Simulation summary

r2SCAN+rVV10 gives the etch step *Ni + *Br → NiBr(g) (the Ni is an adatom, and takes Br from the terrace) on (110) surface of NiAl with 1.1 terrace Br per nm² (A = 0.92 nm² per surface cell) (remark: another form of the site takes a further ligand with no barrier; the open-shell product is less sure) a zero-point energy correction to the reaction energy, products separated of -0.04 eV.
PBEsol predicts that W at the Cu Σ11 (332) symmetric tilt GB with [1-10] tilt axis (fcc) (1.20 nm² per solute atom) (remark: only its sign in r2SCAN was checked against measurements) has a change in Griffith work of interfacial separation per solute atom (Rice-Wang, negative if embrittling), solute kept at the site where cleavage finds it of 0.80 eV.
r2SCAN on r2SCAN+rVV10 geometries gives chlorine-doped 2H-MoSe2 (P63/mmc) at a doping concentration of 2.0×10²¹ cm⁻³ (6.25% of Se sites) (bulk van der Waals crystal, ordered neutral dopants, lattice fixed at undoped-host r2SCAN+rVV10 values, 3m site) (remark: the same calculation in HSE06 missed its lab check; another form is close in energy, and other methods may prefer it) a relative change in optical effective mass due to spin-orbit coupling for the undoped host with rigid bands at the same electron density of 2 %.
LDA predicts that a perovskite (CaTiO3)_8 cell with 1 O missing and Na occupying 2 of the Ca positions (lowest-energy configuration found, zero stress, space group P1, pseudocubic axes with a ≤ b ≤ c) (remark: the same calculation in r2SCAN+rVV10 missed its lab check; the perovskite cell's tilts and polarity may come from its cation order; the cell is polar, so this may be a frozen ferroelectric's response) has a wavenumber of the soft transverse optical phonon polarised along a of 210 cm-1, a wavenumber of the soft transverse optical phonon polarised along b of 82 cm-1, an ω_soft (E ∥ c) of 82 cm-1, a fractional soft-mode contribution to ε_ion along a of 0.29, a fraction of the b-axis ionic permittivity due to the soft mode of 0.14 and a soft-mode share of the c-axis lattice permittivity of 0.22.
HSE06 gives a vanadium-for-Ti substitution in rutile (TiO2) (spin-polarized, total moment 1 μB at charge state 0 and 2 μB at charge state -1) (remark: depends on the cell's size; the host also self-traps holes; such values missed their lab check) an emission FWHM at 0 K for hole capture in charge state -1 of 0.43 eV.
r2SCAN-D4//ωB97X-D3(BJ) gives the gas-phase protolysis Co(tmeda)Cl2 + H2O2 → Co(tmeda)(OOH)Cl + HCl (tmeda: tetramethylethylenediamine) (remark: the same calculation in ωB97M-V missed its lab check on transition metals' reaction enthalpies) a H(products) − H(reactants) at 298 K of 53.6 kJ mol⁻¹.
r2SCAN gives interfacial Sn at coincident Cu(001)/TiN(001) (one impurity atom per 0.83 nm², near-coincidence match of 13:9 surface cells, in-plane rotation 33.7°, misfit accommodated by straining TiN 1.5% and 1.5%) (remark: this method missed its lab check; an idealized interface, with no sites tried inside the TiN) a Rice-Wang change in cleavage work per impurity atom (negative when embrittling), impurity left on the Cu side of the cleaved interface of -0.86 eV and a Δ(2γ_int), solute on the Cu fracture surface of -0.17 J m⁻².
r2SCAN gives a W-for-Ba substitution in rhombohedral BaTiO3 a d_min(W–O), q = +4 of 1.71 Å, an off-centre displacement of the W atom at charge +4 of 1.09 Å, a d_min(W–O), q = +3 of 1.72 Å, an off-centre displacement of the W atom at charge +3 of 1.01 Å, a d_min(W–O), q = +2 of 1.90 Å and an off-centre displacement of the W atom at charge +2 of 1.31 Å.
PBEsol predicts that the band of the O-H stretch of hydrogen-bonded OH bonded to two Hf (the highest in wavenumber of 3 such; one mode per cell) at the reacting site after the step O-H* + TiCl4 → O-TiCl3* + HCl on hydroxylated m-HfO2(-111) with 2.3 terminal and 2.3 bridging OH groups per nm² (A_cell = 1.3 nm²) (remark: not checked against measurements; the product may have lower forms) has an infrared intensity per cell for polarization perpendicular to the surface of 45 km/mol.
r2SCAN predicts that diffusion of Zn-site Cd via Zn vacancies in ZnO (path: the lowest for long-range travel, charge -2) (remark: a rival form or path lies close; not checked against measurements) has a minimum eigenvalue of ΔP_ij = P_ij(saddle) − ⟨P_ij(ground state)⟩, averaged over orientations, P being the elastic dipole tensor (positive for expansion) of -4.2 eV, a ΔP_2 (ΔP_1 ≤ ΔP_2 ≤ ΔP_3), principal values of the saddle-point elastic dipole minus the orientation-averaged ground-state dipole, positive = expansive of 0.6 eV and a ΔP_max, largest principal elastic dipole of the transition state after subtracting the orientation-averaged ground-state dipole (positive for dilatation of the crystal) of 3.5 eV.
r2SCAN+rVV10 predicts that the reaction Mg-O-H* + AlMe3 → Mg-O-AlMe2* + CH4 (next cycle's ligand exchange; following O-H* + MgCp2 → O-Mg(C5H5)* + CpH and then O-Mg(C5H5)* + H2O → O-Mg(OH)* + CpH; the grafted Mg is bonded to two O and one OH of the surface) on α-cristobalite SiO2(101) with 4.9 single silanols per nm² (1.63 nm² cell) (remark: the reference surface relaxed to a lower form; the starting fragment isn't quite the equation's; the surface rearranged as it relaxed) has a top of the slab's occupied states referenced to vacuum after the step once any gaseous product has left of -6.53 eV, an E_LUMO of the reacted slab vs. vacuum (any gas-phase product removed) of -1.53 eV and a change in outward dipole moment per cell from the pre-reaction to the post-reaction surface (any gaseous product removed) of -0.28 e Å.
ωB97X-D3(BJ) predicts that gaseous Pt(MeCp)HMe2⁺ (doublet, rearranged, cation of: hydridodimethyl(methylcyclopentadienyl)platinum) has a minimum internuclear distance r_min(Pt–C) of 2.041 Å and a minimum internuclear distance r_min(Pt–H) of 2.028 Å.
r2SCAN with semicore states gives an In atom (bonded to 5 O at 2.05 to 2.30 Å) in amorphous In-Zn oxide (In:Zn = 5:1) (defect-free, quenched sample 6) (remark: such values missed their lab check, which had only other elements; a learned potential made the glass) a ¹¹⁵In quadrupolar coupling constant C_Q of -258 MHz.
HSE06 on r2SCAN geometries gives an extra Co atom in amorphous Nb2O5 (Fermi level at mid-gap) (remark: not checked against measurements; a learned potential made the glass) a preferred charge state of 2 e.
HSE06 gives Co on As's site in monoclinic As2Se3 [P21/c] (on the 4e site with 3 Se neighbours at a mean 2.42 Å) (remark: less sure for a partly filled d or f shell; a charge may not be stable; this method missed its lab check) a transition level ε(2+/0) measured from the VBM of 0.28 eV and a transition level ε(2+/0) measured down from the CBM of 1.76 eV.
HSE06-D3(BJ)//r2SCAN+rVV10 predicts that the etch step (*Ge)(*GeH)2Ge• + ClF3(g) → (*Ge)(*GeH)2GeF + ClF2(g) (the dangling bond taking F from ClF3) on Ge(110), with one H on each top Ge atom (1.36 nm² cell) (remark: not checked against measurements; other bonds change too) has an energy of the adsorbed products relative to the separated reactants of -4.84 eV.